Calculated properties

Au2 In2 Pd3 Sn1 [R3m], (11-20)-oriented surface, 11.1 Å thick film | optB88-vdW | work function: 4.68 eV
Ba1 F1 Se2 Y1 [P4/mmm] | DD-RSH-CAM | calculated widest gap near the Fermi level: 2.913 eV | calculated gap between filled and empty levels: 2.913 eV
Al4 As1 In2 Sb5 [P1], neutral point defect Va(Al) (site 4 of 4), 24-atom supercell, elemental reference states | MACE-MPA-0 (machine-learned potential) | formation energy: 1.50 eV
Cd4 O2 Rb4 S1 Se3 [P1] | r2SCAN | formation energy: -1.18 eV/atom